{"compound": "amorphous oxide with a metal composition of In:Ga:Zn = 5:1:3", "system": "In atom (bonded to 6 O at 2.07 to 2.50 Å), defect-free quenched configuration #4", "method": "HSE06 on r2SCAN geometries", "remark": "such values missed their lab check, which had only other elements; a learned potential made the glass", "¹¹⁵In NQCC (C_Q) [MHz]": -279}
{"compound": "cyclo[C(C(C)(CH3))CHCHC(CH2)CHCH]_ad + O_ad → cyclo[C(C(C)(CH3))CHCC(CH2)CHCH]_ad + OH_ad on the (0001) surface of Ru", "method": "r2SCAN+rVV10//rev-vdW-DF2", "remark": "not checked against measurements", "ΔE of reaction with adsorbates at infinite separation [eV]": 1.07}
{"compound": "HfZrO4", "space_group": "P-1", "system": "Bi on Hf's site, an ordered alloy", "method": "DD-RSH-CAM", "remark": "this method missed its lab check", "most positive thermodynamically stable charge state [e]": 1, "q_min (lowest stable charge state) [e]": -1}
{"compound": "CHCHO on the (111) surface of platinum", "method": "RPBE//rev-vdW-DF2", "remark": "the same calculation in rev-vdW-DF2 missed its lab check", "formation energy w.r.t. CH4(g) + H2O(g) + H2(g) [eV]": 3.54}
{"compound": "the gas-phase reaction Mg(acac)2(OH2) → Mg(acac)2 + H2O", "system": "acac: acetylacetonato", "method": "a collision-limit estimate on ωB97M-V//PBE0-D3(BJ)", "remark": "not checked against measurements", "log10(k∞,max/s⁻¹) at 200 °C": 11.6, "log10(k∞,max/s⁻¹) at 300 °C": 12.4, "log10(k∞,max/s⁻¹) at 400 °C": 12.9}
{"compound": "Li-Mg-Tl compound LiMg2Tl", "space_group": "Fm-3m", "method": "r2SCAN + Boltzmann transport with electron-phonon scattering", "remark": "this method missed its lab check on Hall coefficients for a constant mean free path; the lattice has imaginary phonons at 295 K in one or more functionals", "ordinary RH (295 K, B → 0) [×10⁻¹⁰ m³/C]": 8.85, "phonon-limited Hall mobility μH at 295 K [cm²/Vs]": 31}
{"compound": "amorphous oxide with a metal composition of In:Ga:Zn = 2:1:1", "system": "O atom (bonded to 1 Ga and 2 Zn; 3.48 Å from the defect) at interstitial H (charge +1; as a hydroxyl; nearest metals Zn at 2.4 Å, Ga at 2.5 Å, In at 2.7 Å, Zn at 2.8 Å and Ga at 3.1 Å)", "method": "r²SCAN", "remark": "such values missed their lab check; a learned potential made the glass", "¹⁷O quadrupolar coupling constant C_Q [MHz]": 4.35, "EFG tensor asymmetry": 0.39}
{"compound": "rubidium–zirconium neutral-atom pair in isolation", "system": "lowest state identified, atoms colliding head-on, vs. initial relative kinetic energy", "method": "scalar-relativistic PBE0", "remark": "not checked against measurements", "turning-point distance for a collision energy of 1 eV [Å]": 2.335, "turning-point distance for a collision energy of 3 eV [Å]": 2.086, "turning-point distance for a collision energy of 10 eV [Å]": 1.787, "turning-point distance for a collision energy of 30 eV [Å]": 1.499, "turning-point distance for a collision energy of 100 eV [Å]": 1.180, "turning-point distance for a collision energy of 300 eV [Å]": 0.903}
{"compound": "P21/c-phase HfO2 with an uncompensated oxygen-vacancy concentration of 3.12% of oxygen sites", "system": "lattice-matched to the (001) plane of the polar phase at -2% biaxial strain, in its own lowest-energy orientation, Hf32O62 supercell", "method": "r2SCAN+rVV10", "remark": "not checked against measurements", "min(apc, bpc, cpc) [Å]": 4.915, "bpc (apc ≤ bpc ≤ cpc) [Å]": 5.126, "maximum pseudocubic lattice parameter [Å]": 5.319}
{"compound": "reaction Rh(cyclo[CH2CH2CHCHCH2CHCHCH])(acac)* → Rh(acac)* + cyclo[CH2CH2CHCHCH2CHCHCH]* on Rh(111)", "system": "acac: acetylacetonate", "method": "RPBE//rev-vdW-DF2", "remark": "this method puts whole depositions too far uphill", "ΔE of reaction with adsorbates at infinite separation [eV]": 0.11}
{"compound": "anti-CdI2-type dititanium oxide", "space_group": "P-3m1", "system": "after r2SCAN structural relaxation", "method": "LAK", "⟨vF⟩ [×10⁵ m/s]": 4.91}
{"compound": "a vacancy of O at the 180° domain wall on (100) in polar orthorhombic (Pca21) ZrO2", "system": "with the tetragonal pattern kept and the polar layers in register, charge +2, defect at (0.25, 0.75, 0.25) of the non-polar parent's cell, 3-fold O site, one defect per 51 Å² of wall", "method": "PBEsol on r2SCAN+rVV10 geometries", "remark": "not checked against measurements; the defect changes its form as the wall passes; uncorrected for its images' field, which can attract the wall", "absolute value of the defect energy difference between the two domains [eV]": 0.008}
{"compound": "amorphous-phase Na2Si2O5", "system": "reaction Na-O + H2O → Na-OH + H-O of one molecule with one Na-O bond, at one 2.2 Å bond picked for a low transition state and for a low product, with the attacked Na bonded to 3 O, and the leaving O to 1 Si and 2 Na at angles of 87° and 145° to the bond", "method": "r2SCAN+rVV10", "remark": "this method missed its lab check on reaction energies; a learned potential made the glass; other bonds change too; the search is unsure in glasses with a metal; the product is barely a minimum", "Gibbs energy of reaction ΔrG (25 °C, all partial pressures 1 bar) [eV]": -0.54, "Gibbs energy of reaction ΔrG (400 °C, all partial pressures 1 bar) [eV]": 0.03, "Gibbs energy of reaction ΔrG (900 °C, all partial pressures 1 bar) [eV]": 0.75}
{"compound": "Cu at the coincidence interface of Rh(111) with Ta-terminated WC-type TaN(0001)", "system": "one solute atom per 1.00 nm², matched at 16:13 surface cells, rotated by 13.9°, TaN strained by 1.5% and 1.5%", "method": "r²SCAN", "remark": "this method missed its lab check; an idealized interface, with no sites tried inside the TaN; the host has moments that may be an artifact; the conductor would break within itself first", "Rice-Wang ΔW_sep per solute, solute retained on the cleaved Rh surface (< 0 embrittling) [eV]": -0.20, "change in work of separation per unit area (solute on the Rh fracture surface) [J/m^2]": -0.03}
{"compound": "bare Mo(110) surface", "system": "ordered monolayer of the amine C12H27N (R-NH2 → RNH2*, R = dodecyl), 3.58 molecules per square nanometre, with 1 in the computational cell", "method": "rev-vdW-DF2", "remark": "this kind of calculation missed its lab check; such changes were mostly too negative", "work-function modification Δϕ due to the coating [eV]": -2.32}
{"compound": "silicon at a Σ3 (112)[1-10] symmetrical tilt grain boundary in face-centered cubic iridium", "system": "solute in place of Ir, solute density per area 1.38 nm⁻²", "method": "r2SCAN + Landauer transport", "remark": "this method missed its lab check on pure metals' clean boundaries; may not be converged", "ΔγGB (specific resistance change from the clean GB) [fΩ m²]": 0.068, "areal resistance [fΩ m²]": 0.643, "mean probability of electron backscattering at the interface [%]": 56.2, "conductance per area from the Landauer formula [×10¹⁵ S/m²]": 0.8736}